First-principles data

Formula  Case  Functional  Remark  Etch product desorption energy [eV]
amorphous Al2O3 with 7.2×10¹⁴ F atoms/cm²  reaction AlCl2* + F* → Al vacancy + AlFCl2(g) at a top Al atom (originally bonded to 2 O and 2 F), 1.11 nm² surface cell  ωB97M-V//r²SCAN+rVV10  not checked against measurements; a state may be metastable; one patch of a glass that a learned potential made; the surface is metastable, as it has a lower form  3.02